Simulation summary

MnFeSb2O6 (space group Cm) | PBE | density 5.506 g/cm3 | mean nearest-neighbour (NN) spacing 1.955 Å | lattice constant a 5.755 Å | unit-cell edge length b 5.633 Å | c lattice constant 8.392 Å | cell angle beta (conventional cell) 93.32 deg
PbSi₂CGe₂ (space group P3m1) | PBEsol | density 6.407 g/cm3 | mean nearest-neighbour (NN) spacing 2.275 Å | lattice constant a 3.207 Å | c lattice constant 12.24 Å | average Pb-site bond length (10 nearest neighbors) 3.206 Å
WNbS₂Se₂ (space group P-6m2) | PBE+D3(BJ) | density 7.189 g/cm3 | mean nearest-neighbour (NN) spacing 2.501 Å | lattice constant a 3.275 Å | c lattice constant 12.41 Å | average Nb-site bond length (6 nearest neighbors) 2.568 Å
GeSc₂Se₂Te₂ (space group Imm2) | PBEsol | density 5.392 g/cm3 | mean nearest-neighbour (NN) spacing 2.695 Å | lattice constant a 5.597 Å | unit-cell edge length b 5.692 Å | c lattice constant 11.13 Å
ordered As₂S₁.₅Te₁.₅ (space group C2/m) | PBE+D3(BJ) | density 5.378 g/cm3 | mean nearest-neighbour (NN) spacing 2.585 Å | lattice constant a 19.39 Å | unit-cell edge length b 3.834 Å | c lattice constant 6.491 Å | cell angle beta (conventional cell) 94.68 deg
HfTiO2S2 (space group Cmmm) | PBEsol | density 5.870 g/cm3 | mean nearest-neighbour (NN) spacing 2.162 Å | lattice constant a 6.699 Å | unit-cell edge length b 8.663 Å | c lattice constant 3.144 Å | average Hf-site bond length (2 nearest neighbors) 2.123 Å
Ge₃C (space group R3m) | r2SCAN | density 5.535 g/cm3 | mean nearest-neighbour (NN) spacing 2.124 Å | lattice constant a 3.629 Å | c lattice constant 18.15 Å | average C-site bond length (4 nearest neighbors) 2.131 Å
YCl (space group P63mc) | r2SCAN+D3(BJ) | density 3.991 g/cm3 | mean nearest-neighbour (NN) spacing 2.698 Å | lattice constant a 3.580 Å | c lattice constant 9.323 Å | shortest Y nearest-neighbor distance 2.698 Å
LiNiGa₂ (space group Fm-3m) | PBEsol | density 6.883 g/cm3 | mean nearest-neighbour (NN) spacing 2.523 Å | lattice constant a 5.828 Å | average Ni-site bond length (8 nearest neighbors) 2.523 Å
Ge₂AlTaO₆ (space group P4/mmm) | PBEsol | density 6.529 g/cm3 | mean nearest-neighbour (NN) spacing 2.011 Å | lattice constant a 3.861 Å | c lattice constant 7.661 Å | average Ge-site bond length (4 nearest neighbors) 2.462 Å
ScLuAl2O6 (space group I-42m) | PBE | density 6.274 g/cm3 | mean nearest-neighbour (NN) spacing 1.940 Å | lattice constant a 5.183 Å | c lattice constant 7.289 Å | average Sc-site bond length (12 nearest neighbors) 2.601 Å
ordered Na₀.₅Li₀.₅TaO₃ (space group Pmm2) | PBE | density 6.384 g/cm3 | mean nearest-neighbour (NN) spacing 2.013 Å | lattice constant a 3.968 Å | unit-cell edge length b 7.954 Å | c lattice constant 4.021 Å | average Na-site bond length (12 nearest neighbors) 2.822 Å